With r²SCAN+rVV10, we obtain for the reaction O-H* + RuCpEt(CO)2 → O-RuEt(CO)2* + CpH (RuCpEt(CO)2 = dicarbonyl(cyclopentadienyl)(ethyl)ruthenium) at a full inhibitor layer of bis(dimethylamino)dimethylsilane (bound by SiMe2(NMe2)2 + H* → SiC4H12N* + C2H7N; 2.1 per nm²) on amorphous SiO2 surface with an OH density of 4.1 nm⁻² (1.45 nm² cell) (remark: an unconfirmed saddle; one patch of a glass that a learned potential made; the slab has a lower form) a TS bond length of the reacting H–C pair of 1.25 angstrom, a TS bond length of the reacting Ru–O pair of 2.28 angstrom, a TS bond length of the reacting O–H pair of 1.37 angstrom, a d(Ru–C)_TS, shortest of 5 reacting pairs of 2.36 angstrom and a longest of the 5 reacting Ru–C distances at the transition state of 3.02 angstrom.
Calculations on the reaction O-H* + Ru(EtCp)2 → O-Ru(EtCp)* + EtCpH (Ru(EtCp)2 = bis(ethylcyclopentadienyl)ruthenium) at a full inhibitor layer of acetylacetone (enol) (bound by Hacac + OH* → C5H7O2* + H2O; 2.5 per nm²) on native-oxide model for ruthenium consisting of a disordered RuO2 layer on Ru(0001) with 3.8 OH per square nanometre (1.57 nm² cell) with r²SCAN+rVV10 (remark: one patch of a glass that a learned potential made) yield a TS bond length of the reacting H–C pair of 1.31 angstrom, a TS bond length of the reacting Ru–O pair of 2.07 angstrom, a TS bond length of the reacting O–H pair of 1.26 angstrom, a d(Ru–C)_TS, shortest of 5 reacting pairs of 2.20 angstrom and a longest of the 5 reacting Ru–C distances at the transition state of 3.06 angstrom.
With r²SCAN+rVV10, we obtain for the reaction O-H* + Ru(EtCp)2 → O-Ru(EtCp)* + EtCpH (Ru(EtCp)2 = bis(ethylcyclopentadienyl)ruthenium) at a full inhibitor layer of aniline (bound by aniline + OH* → C6H6N* + H2O; 3.3 per nm²), less one molecule per cell, on hydroxylated hexagonal La2O3(0001), with 10.0 OH per nm² (1.20 nm² cell) (remark: the slab has a lower form; the surface has many forms, and lower ones may exist) a TS bond length of the reacting H–C pair of 1.31 angstrom, a TS bond length of the reacting Ru–O pair of 2.06 angstrom, a TS bond length of the reacting O–H pair of 1.33 angstrom, a d(Ru–C)_TS, shortest of 5 reacting pairs of 2.23 angstrom and a longest of the 5 reacting Ru–C distances at the transition state of 3.27 angstrom.
Calculations on the reaction O-H* + ZnEt2 → O-ZnEt* + C2H6 (ZnEt2 = diethylzinc) at a full inhibitor layer of (dimethylamino)trimethylsilane (bound by SiMe3(NMe2) + H* → SiC3H9* + C2H7N; 2.7 per nm²) on amorphous Al2O3 with 7.2 OH per nm² (1.11 nm² cell) with r²SCAN+rVV10 (remark: one patch of a glass that a learned potential made; the slab has a lower form) yield a TS bond length of the reacting H–C pair of 1.44 angstrom, a TS bond length of the reacting Zn–O pair of 2.76 angstrom, a TS bond length of the reacting O–H pair of 1.22 angstrom and a TS bond length of the reacting Zn–C pair of 2.13 angstrom.
With r²SCAN+rVV10, we obtain for the reaction [C6H5N]H* + Ru(EtCp)2 → [C6H5N]Ru(EtCp)* + EtCpH (Ru(EtCp)2 = bis(ethylcyclopentadienyl)ruthenium) at a full inhibitor layer of aniline (bound by aniline + OH* → C6H6N* + H2O; 2.7 per nm²), less one molecule per cell, on amorphous MoO3 with 4.1 OH per nm² (a model of molybdenum's native oxide) (1.46 nm² cell) (remark: one patch of a glass that a learned potential made) a TS bond length of the reacting H–C pair of 1.37 angstrom, a TS bond length of the reacting Ru–N pair of 2.17 angstrom, a TS bond length of the reacting N–H pair of 1.29 angstrom, a d(Ru–C)_TS, shortest of 5 reacting pairs of 2.16 angstrom and a longest of the 5 reacting Ru–C distances at the transition state of 3.19 angstrom.
With r²SCAN+rVV10, we obtain for the reaction O-H* + LaCp3 → O-La(C5H5)2* + CpH (LaCp3 = tris(cyclopentadienyl)lanthanum) at a full inhibitor layer of (dimethylamino)trimethylsilane (bound by SiMe3(NMe2) + H* → SiC3H9* + C2H7N; 2.5 per nm²) on amorphous HfO2 surface with an OH density of 6.7 nm⁻² (1.19 nm² cell) (remark: one patch of a glass that a learned potential made) a TS bond length of the reacting H–C pair of 1.31 angstrom, a TS bond length of the reacting La–O pair of 2.97 angstrom, a TS bond length of the reacting O–H pair of 1.39 angstrom, a d(La–C)_TS, shortest of 5 reacting pairs of 2.86 angstrom and a longest of the 5 reacting La–C distances at the transition state of 3.06 angstrom.
Calculations on the reaction N-H* + Ru(EtCp)2 → N-Ru(EtCp)* + EtCpH (Ru(EtCp)2 = bis(ethylcyclopentadienyl)ruthenium) at a full inhibitor layer of butanethiol (bound by BuSH + NH2* → C4H9S* + NH3; 3.4 per nm²), less one molecule per cell, on NH2/H-terminated Si(100)-(2×1) (one of each per dimer, all NH2 on the same side of the dimer row) (1.18 nm² cell) with r²SCAN+rVV10 yield a TS bond length of the reacting H–C pair of 1.36 angstrom, a TS bond length of the reacting Ru–N pair of 2.16 angstrom, a TS bond length of the reacting N–H pair of 1.36 angstrom, a d(Ru–C)_TS, shortest of 5 reacting pairs of 2.15 angstrom and a longest of the 5 reacting Ru–C distances at the transition state of 3.24 angstrom.